Task: estimate the GGA-PBEsol result for the band of the O-H stretch of weakly hydrogen-bonded OH bonded to Si (the highest in wavenumber of 3 such; one mode per cell) at the reacting site after the step O-H* + HfI4 → O-HfI3* + HI on hydroxylated α-cristobalite SiO2(101) (single silanols, 4.9 OH/nm²) (cell area 1.6 nm²) (remark: such values missed their lab check in r2SCAN+rVV10; the product may have lower forms).
Answer: harmonic frequency 3620 cm-1